PBE run on TiGeO4 (space group Cmmm, no. 65), under biaxial strain of -0.8% in the (001) plane finished: volume per atom = 10.1 A^3/atom
PBEsol run on InGaAlSb3 (space group Imm2, no. 44), applied [010]–[100] shear of +4.5% (remark: doubtful: the gap is so narrow that the bands may be crossed or inverted) finished: theoretical minimum vertical band gap = 0.074 eV
LDA run on NbMoCSi (space group P3m1, no. 156), with the lattice vectors of WMoCSi finished: N(E) within ~0.2 eV of E_F = 0.701 states/eV per atom, average Fermi velocity = 2.757 10⁵ m/s
SevenNet-l3i5 (machine-learned potential) run on GeSi5C6 (space group P3m1, no. 156), under biaxial strain of -3% in the (0001) plane finished: volume per atom = 10.3 A^3/atom